DFT results

Crystal	Space group	Functional	Result	measured
Y4FeAs4O	I4mm	r²SCAN+rVV10	mass density 5.66 g/cm³; formation energy with respect to competing phases 40 meV per atom; cohesive energy per atom 5.59 eV per atom; N(E_F) 0.17 per eV per atom	-
Y₄SbO₄I	C2/m	r2SCAN	mass density 5.69 g/cm³; formation energy with respect to competing phases 37 meV per atom; cohesive energy per atom 6.25 eV per atom; N(E_F) 0.16 per eV per atom	-
V₂Fe₄BeSi	P4/mmm	r2SCAN	mass density 7.23 g/cm³; formation energy with respect to competing phases 23 meV per atom; cohesive energy per atom 4.82 eV per atom; N(E_F) 0.02 per eV per atom	-
NiGaO3	R3c	r²SCAN+U	mass density 6.24 g/cm³; formation energy with respect to competing phases 82 meV per atom; N(E_F) 0.15 per eV per atom	-
CdTh4Te3	Im-3m	r²SCAN+rVV10	mass density 10.46 g/cm³; formation energy with respect to competing phases 116 meV per atom; cohesive energy per atom 5.16 eV per atom; N(E_F) 0.97 per eV per atom	-
Nb₄C₃N	R-3m	r2SCAN	mass density 7.89 g/cm³; cohesive energy per atom 7.47 eV per atom; N(E_F) 0.269 per eV per atom	-
NbS3	P21/m	r²SCAN+rVV10	mass density 4.15 g/cm³; cohesive energy per atom 4.94 eV per atom; N(E_F) 0.261 per eV per atom	NbS3 (distorted ZrSe3 type, P-1): density 4.143 g/cm³
CaAlC₂	P-31m	r²SCAN+rVV10	mass density 2.89 g/cm³; formation energy with respect to competing phases 236 meV per atom; cohesive energy per atom 5.43 eV per atom; N(E_F) 0.29 per eV per atom	-
GaNbO₂	R3m	r2SCAN	mass density 6.02 g/cm³; formation energy with respect to competing phases 149 meV per atom; cohesive energy per atom 5.69 eV per atom; N(E_F) 0.28 per eV per atom	-
Sn3Se5	C2/m	r²SCAN+rVV10	mass density 5.78 g/cm³; formation energy with respect to competing phases 14 meV per atom; cohesive energy per atom 3.43 eV per atom	-
Be₃WMo₂N₆	Cm	r2SCAN	mass density 7.39 g/cm³; formation energy with respect to competing phases 183 meV per atom; cohesive energy per atom 5.68 eV per atom	-
ZrMo₂O₇	P2₁/c	r²SCAN+rVV10	mass density 5.50 g/cm³; formation energy with respect to competing phases 63 meV per atom; cohesive energy per atom 6.36 eV per atom; N(E_F) 0.20 per eV per atom	-
Rh4GeTe3	Cmcm	r2SCAN	mass density 9.50 g/cm³; formation energy with respect to competing phases 92 meV per atom; cohesive energy per atom 4.42 eV per atom; N(E_F) 0.58 per eV per atom	-
MgIrAs₂Se₆	P2₁	r²SCAN+rVV10	mass density 5.99 g/cm³; formation energy with respect to competing phases 67 meV per atom	-
La₅In₃	P6₃/mcm	r2SCAN	mass density 6.22 g/cm³; formation energy with respect to competing phases 64 meV per atom; cohesive energy per atom 3.84 eV per atom; N(E_F) 1.14 per eV per atom	-
MoNi₄P	C2/m	r2SCAN	mass density 8.79 g/cm³; formation energy with respect to competing phases 72 meV per atom; cohesive energy per atom 4.85 eV per atom; N(E_F) 0.74 per eV per atom	-